Crystal, Space group, System, Theory, Remark, Result, observed
Ca2SSe, I-42d, -, r²SCAN, -, bulk modulus 38 GPa, -
CoNi3, Pmmn, -, GGA-PBEsol, -, lattice constant a 3.990 Å; lattice constant b 4.903 Å; lattice constant c 4.255 Å; density 9.377 g/cm³; mean distance to the nearest neighbour 2.439 Å, -
trigonal ordered Sn₀.₅Ge₁.₅C, No. 156, -, PET-OMat-S (machine-learned potential), -, shear modulus (Hill average) 52.64 GPa; Young's modulus (Hill average) 131.6 GPa; elastic constant C11 151.7 GPa; elastic constant C12 52.58 GPa; elastic constant C13 46.80 GPa; elastic constant C33 198.7 GPa, -
Cu6SnO8, Fm-3m, -, MACE-MPA-0 (machine-learned potential), -, longitudinal speed of sound in a polycrystal 5.689 km/s; transverse speed of sound in a polycrystal 2.458 km/s; elastic Debye temperature 348.1 K, -
trigonal In₃Ag₂Co₂Sb₃, No. 156, pressure: 4 GPa, r²SCAN, -, change in volume -4.590 %, -
cubic Na₆PO₅Br, No. 216, -, MACE-MPA-0 (machine-learned potential), -, longitudinal speed of sound in a polycrystal 5.213 km/s; transverse speed of sound in a polycrystal 2.703 km/s; elastic Debye temperature 353.2 K, -
C6H8B2O4, P-1, +1.2% biaxial strain in the (010) plane, G0W0+BSE, -, binding energy of the lowest direct exciton 1.507 eV; energy of the lowest bright exciton 4.413 eV; refractive index at 589 nm with excitons 1.735, -
Rb2NaFeBr6, Fm-3m, on the lattice of Cs2NaFeBr6, GGA-PBEsol, -, Poisson's ratio (Hill average) 0.307; longitudinal speed of sound in a polycrystal 2.644 km/s; transverse speed of sound in a polycrystal 1.395 km/s; elastic Debye temperature 146.8 K, -
tetragonal YRh₂B₂C, No. 139, pressure: 5 GPa, PET-OMat-S (machine-learned potential), -, lowest optical phonon at the zone centre (negative if imaginary) 93.76 cm⁻¹, -
tetragonal TiCoNi₂Ge₂, No. 99, -, r²SCAN-L, -, density of states within about 0.2 eV of the Fermi level 0.814 states/eV per atom; spin polarisation near the Fermi level -28.89 %; largest spin moment on one atom 1.324 μB, -
orthorhombic Cr₂CN, No. 40, -, OFR2, -, density of states within about 0.4 eV of the Fermi level 0.525 states/eV per atom; energy relative to the P-6m2 order 7.006 meV/atom, -
Eu2BiSb2, Immm, "+2% uniaxial strain along [010], other dimensions held", GGA-PBEsol, -, mean distance to the nearest neighbour 3.220 Å; shortest distance from Bi to its first shell of neighbours 3.216 Å; longest distance from Bi to its first shell of neighbours 3.295 Å, -
InSnCu2, P-6m2, -, LDA, -, volume 17.5 Å³ per atom, -
orthorhombic TaNb₅C₆, No. 38, at the lattice parameters of TaNb₅N₆, optB88-vdW, -, calculated band gap 0.00 eV, -
tetragonal SrLiSeF, No. 129, -, PET-MAD-S 1.6 (machine-learned potential), -, formation energy -2.75 eV per atom, -
triclinic SnPbCd₂Br₄I₄, No. 2, +0.75% (100) biaxial strain, r²SCAN+rVV10, -, lattice constant a 7.863 Å; lattice constant b 8.027 Å; lattice constant c 8.597 Å; density 5.330 g/cm³; mean distance to the nearest neighbour 2.915 Å; shortest distance from Sn to its first shell of neighbours 2.995 Å, -
Ca3CoNb2O9, P-3m1, -, HSE06, -, net magnetic moment 0.20 μB per atom, -
cubic Ag₁₅P₄S₁₆Cl₃, No. 220, -, r²SCANh, -, calculated band gap 2.41 eV, -
tetragonal CaAgCl₄, No. 140, -, GGA-PBEsol, -, formation energy -1.41 eV per atom, -
rhombohedral ErMoN₂, No. 166, -, MACE-MPA-0 (machine-learned potential), not the ground state, formation energy -1.01 eV per atom, -
cubic Cs₂RbSbF₆, No. 225, -, HSE06, -, density 4.180 g/cm³; mean distance to the nearest neighbour 2.496 Å; lattice constant a 9.771 Å; mean distance from the Rb site to its 6 nearest neighbours 2.694 Å, -
orthorhombic Cd₃SnF₂, No. 63, pressure: 1 GPa, HSE06, -, calculated band gap 0.00 eV, -
ZnSe, P63/mmc, -, WC, -, calculated band gap 0.00 eV, "ZnSe (cubic (Td)): band gap = 2.82 eV (single crystal, direct)"
monoclinic Sc₃GaAl₂N₆, No. 8, [001] axis strained uniaxially by -0.8%, BLYP, -, hole mass (harmonic mean over directions) 0.624 m_e, -
tetragonal ZrTi₂Si₂, No. 127, [001] axis strained uniaxially by -2%, OFR2, -, density of states within about 0.2 eV of the Fermi level 0.776 states/eV per atom, -
orthorhombic ordered Sn₀.₅Ge₁.₅C₃, No. 44, -, GGA-PBEsol, -, volume 11.3 Å³ per atom, -
trigonal Ta₃Mn₈Cd, No. 156, -, HSE06, -, density of states within about 0.4 eV of the Fermi level 0.462 states/eV per atom; spin polarisation near the Fermi level -13.17 %; largest spin moment on one atom 3.393 μB, -
rhombohedral Mo₂CoPtAl₈, No. 146, -, PET-OMat-S (machine-learned potential), -, volume 14.9 Å³ per atom, -
orthorhombic CdHgSSe, No. 25, -, GGA-PBEsol, -, density 6.552 g/cm³; mean distance to the nearest neighbour 2.580 Å; lattice constant a 4.239 Å; lattice constant b 4.242 Å; lattice constant c 11.95 Å; mean distance from the Hg site to its 4 nearest neighbours 2.582 Å, -
rhombohedral BiIrF₆, No. 148, -, r²SCAN, -, mean electron effective mass 0.89 electron masses, -
orthorhombic Sr₂Nb₂O₇, No. 36, -, TASK, -, calculated band gap 3.62 eV, band gap = 4.0 eV (layered perovskite)
orthorhombic NbCr₂B₄, No. 71, -, GGA-PBEsol, -, volume 8.6 Å³ per atom, -